First-principles data

Calculations on a Zn atom (bonded to 4 O; 3.92 Å from the defect) at an O vacancy (charge 0; the missing O was bonded to 1 In, 1 Ga and 2 Zn; nearest metals Zn at 1.6 Å, In at 1.9 Å, Zn at 2.3 Å, Ga at 2.5 Å and Zn at 3.2 Å) in a-InGaZnO (In:Ga:Zn = 1:1:2) with HSE06 on r2SCAN geometries (remark: such values missed their lab check; a learned potential made the glass; it may ionize in a larger cell; includes a lasting rearrangement of the glass) yield a zinc-67 quadrupolar coupling C_Q of -14.6 MHz. With r²SCAN, we obtain for the Cᵢ defect in beta-Ga₂O₃ [C2/m, monoclinic] (charge +4, Cs symmetry, local vibrational mode: the 2nd highest of 4 found about its light atoms) (remark: further local modes may be missing) a KE(defect C)/KE(mode) of 0.72, a modal KE fraction (O neighbour, 1.30 Å from defect C) of 0.14 and a modal KE fraction (O neighbour, 1.29 Å from defect C) of 0.13. Calculations on a free-standing (100) slab of polar orthorhombic (Pca21) Hf₀.₅Zr₀.₅O₂ with 6 cation layers (P ∥ c, alt. Hf/Zr planes, O swapped for NH on both sides, 1 per side per 26 Å²) with HSE06 on r2SCAN+rVV10 geometries (remark: not checked against measurements; sensitive to the arrangement of H) yield a difference in vacuum energy level, positively poled face minus negatively poled face of -0.22 eV and a Δ(E_vac − E_VBM) relative to the bare film (bulk VBM, mean of the two faces) of -1.06 eV. With PBEsol, we obtain for a free-standing 0.46 nm diameter [110] nanowire of cubic Pt [Fm-3m, cubic] (longitudinal transport at 300 K, 3 atoms per period) (remark: not checked against measurements; functionals differ widely on its moments; its moments gain little, and may vanish with more k-points) a ballistic Landauer conductance at μ − E_F = -0.2 eV of 5.06 G₀, a ballistic Landauer conductance at μ − E_F = -0.1 eV of 5.58 G₀, a ballistic Landauer conductance at μ − E_F = +0.1 eV of 5.34 G₀ and a ballistic Landauer conductance at μ − E_F = +0.2 eV of 5.21 G₀. Calculations on Y-substituted polar orthorhombic ZrO₂ with Y on 6.25% of cation sites and 1.56% of the O sites vacant to compensate it (ε_biax = +1%, (001) film, one Zr₃₀Y₂O₆₃ SQS, monodomain, axes: 1 long, 3 along P (P = 0 in fluorite)) with r2SCAN+rVV10 (remark: not checked against measurements) yield a d33,f along the film normal of -5.09 pm/V. With ωB97M-V//ωB97X-D3(BJ), we obtain for the gas-phase dissociation Mo(NtBu)(NMe2) → Mo(NtBu) + NMe2 (remark: not checked against measurements; a ground state's spin is unsure) a 0 K bond dissociation energy of 3.45 eV. With LAK + Boltzmann transport with a constant mean free path, we obtain for pyrite-type CuS₂ (geometry optimized at the r²SCAN level) (remark: not checked against measurements) an orbital magnetoresistance with the field perpendicular to the current (three-axis average, field × mean free path = 100 T nm) of 0.60 %, an orbital magnetoresistance with the field perpendicular to the current (three-axis average, field × mean free path = 1000 T nm) of 18 %, an orbital Δρ/ρ (B ∥ I, three-axis average, Bℓ = 100 T nm) of 0.17 % and an orbital Δρ/ρ (B ∥ I, three-axis average, Bℓ = 1000 T nm) of 2.7 %. Calculations on S on Si's site next to Zn on Si's site in diamond cubic Si [Fd-3m] (charge 0, atom: S with 3 Si at 2.34 Å and 1 Zn at 2.61 Å, part of the defect) with PBEsol ΔSCF on r2SCAN geometries (remark: such values missed their lab check, which had only other elements; one k-point can split like atoms by about 0.3 eV; less sure, as charge may have moved towards the hole) yield a S 2p core-level binding energy shift relative to substitutional S on the Si site in charge state 0 of 0.45 eV.